DFT results

When a surface O atom (bonded to 3 Y, and to C of the adsorbate; 0.3 Å below the adsorbate-free surface's top heavy atom) beside intact adsorbed HCOOH on bare bixbyite Y2O3(111) (coverage 0.52 per nm²) is calculated with PBEsol ΔSCF on r2SCAN+rVV10 geometries (remark: its lab check passed, but had no case like this; at best metastable, as a reacted form is lower), the O 1s core ionization energy (relative to the vacuum level of the surface with no adsorbate, calibrated using one experimental peak) is 535.89 eV and the oxygen 1s core-electron binding energy shift (ΔCEBE) from the same level in the substrate is 1.84 eV.
We ran PBEsol on HSE06 geometries on Ga on Al's site next to S on N's site in wurtzite AlN [P63mc] (charge 0, spin 1/2, about Cs symmetry, nucleus: N with 3 Al at 1.86 to 1.88 Å and 1 Ga at 1.97 Å, 1.97 Å from the atom with the most spin) and found that its ¹⁴N isotropic hyperfine coupling constant is 41.4 MHz, its ¹⁴N anisotropic hyperfine constant b (A∥ = a + 2b) is 2.37 MHz, its C_Q(¹⁴N) is 1.11 MHz and its local spin population from Voronoi analysis is 0.062 electrons.